Calculated properties

CdAgCuGeTe4 in I-4, No. 82 by DFT-HSE06 -> electron effective mass 0.07 m_e
GaAl3As3Bi in Pmm2, No. 25 by DFT-r2SCAN -> electron effective mass 0.10 m_e
WSnO5 in Cm, No. 8 by DFT-r2SCAN (remark: doubtful) -> electron effective mass 0.73 m_e
Mg2CdZnO4 in R3m by TASK -> electron effective mass 0.37 m_e
ScSbO4 in P2/c by DFT-r2SCAN -> electron effective mass 0.53 m_e
NbLi3O4 in I-42m, No. 121 by DFT-PBEsol -> electron effective mass 2.42 m_e
ordered Mg0.25Cd0.25Zn0.5O in P3m1, No. 156 by DFT-PBEsol -> electron effective mass 0.15 m_e
K2AlO2F in P-3m1 by BEEF-vdW -> electron effective mass 0.43 m_e
BiAlSr2O6 in I4/m, No. 87 by TASK -> electron effective mass 0.41 m_e
Zn2AsN3 in Cmc21, No. 36 by r2SCAN+D3(BJ) -> electron effective mass 0.20 m_e
K2Li2MgZnTe4 in Cm by DFT-PBEsol -> electron effective mass 0.18 m_e
HgPbBaO2Br2 in Cm, No. 8 by DFT-PBEsol -> electron effective mass 0.69 m_e
BiMgLi in P63mc, No. 186 by HLE16 -> electron effective mass 0.05 m_e
Li2CaOS in P4/mmm by DFT-r2SCAN -> electron effective mass 0.46 m_e
Y2Si2CN6 in Immm, No. 71 by DFT-PBEsol -> electron effective mass 0.80 m_e
ordered Ge0.2Si0.8C in P3m1, No. 156 by DFT-PBEsol -> electron effective mass 0.36 m_e
KBO2 in C2/m, No. 12 by DFT-PBEsol -> electron effective mass 0.54 m_e
ordered Mg0.125Cd0.875S0.125Se0.875 in P3m1, No. 156 by DFT-r2SCAN -> electron effective mass 0.12 m_e
Ba4CaTe5 in I4/mmm by DFT-PBEsol (remark: doubtful) -> electron effective mass 0.36 m_e
PdGeS4 in P2/m, No. 10 by DFT-HSE06 -> electron effective mass 0.36 m_e
MnCu2SiS3Te in Cm, No. 8 by r2SCAN+rVV10 (remark: not the ground state) -> electron effective mass 1.33 m_e
Na2MoO2Se2 in C2/c by DFT-HSE06 (remark: doubtful: it relaxed to a cell whose proportions differ from the given one's by over 8%) -> electron effective mass 1.43 m_e
Ba4Po3Te in Pm-3m, No. 221 by optPBE-vdW -> electron effective mass 0.38 m_e
Be2Si2Bi3Sb in C2 by DFT-r2SCAN -> electron effective mass 0.16 m_e